PmUSn3 (Pmma, orthorhombic) by r2SCAN (remark: 4f moments left out) → net magnetization 0.0 μ_B/atom
BaCuTiTe3 (Cmcm, orthorhombic) by r2SCAN (remark: the magnetic order is undecided) → net magnetization 0.2 μ_B/atom
Lu2ScCr6N9 (R-3, rhombohedral) by HSE06 → net magnetization 0.0 μ_B/atom
Sc6Ni12Cu6Ga14Ge (Pmm2, orthorhombic) by r2SCAN → net magnetization 0.0 μ_B/atom
PbMg2O4 (P4122) by HSEsol → net magnetization 0.0 μ_B/atom
Ca3LaCo4N4 (P-42m, tetragonal) by r2SCAN → net magnetization 0.0 μ_B/atom
SrTa2P2 (I4/mmm) by r2SCAN → net magnetization 0.0 μ_B/atom
VWO4 (Cmmm, orthorhombic) by r2SCAN+U → net magnetization 0.5 μ_B/atom
ScSbSe2 (P-1, triclinic) by r2SCAN+rVV10 → net magnetization 0.0 μ_B/atom
PtVSbS6 (P21/m) by r2SCAN+rVV10 (remark: the magnetic order is undecided) → net magnetization 0.1 μ_B/atom
CaZr5C3 (P21/m, monoclinic) by r2SCAN (remark: the magnetic order is undecided) → net magnetization 0.0 μ_B/atom
Ti6MnC6N (R-3) by r2SCAN → net magnetization 0.0 μ_B/atom